With PBEsol on rescaled r2SCAN geometries, we obtain for a Cl interstitial defect in Ni3Si (#221) (in equilibrium with HCl and H2 at 1 bar each, compound phases excluded) (remark: not checked against measurements; the small cell strains the interstitial, raising its energy) a log10 of the chlorine solubility (atoms per host atom) at 100 °C of -101.1, a log10 of the chlorine solubility (atoms per host atom) at 400 °C of -57.9 and a log10 of the chlorine solubility (atoms per host atom) at 800 °C of -37.8.
With RPBE on rescaled r2SCAN geometries, we obtain for interstitial Cl in Nb2N (P-31m) (Cl takes a site of N and pushes that atom out, under 1 bar each of HCl and H2, if no compound forms) (remark: not checked against measurements; the lowest interstitial has a host atom off its site, which may take a high barrier to reach; in the undisturbed crystal it would dissolve less, bind to vacancies more strongly and perhaps move faster) a log10 of the chlorine solubility (atoms per host atom) at 100 °C of -74.2, a log10 of the chlorine solubility (atoms per host atom) at 400 °C of -43.5 and a log10 of the chlorine solubility (atoms per host atom) at 800 °C of -29.2.
With RPBE on rescaled r2SCAN geometries, we obtain for a Cl interstitial defect in Ni2Al3 (#164) (at 1 bar Cl2, assuming no compound formation) (remark: not checked against measurements; the lowest interstitial has a host atom off its site, which may take a high barrier to reach; in the undisturbed crystal it would dissolve less, bind to vacancies much more strongly and perhaps move faster) a log10 of the chlorine solubility (atoms per host atom) at 100 °C of -31.9, a log10 of the chlorine solubility (atoms per host atom) at 400 °C of -19.4 and a log10 of the chlorine solubility (atoms per host atom) at 800 °C of -13.5.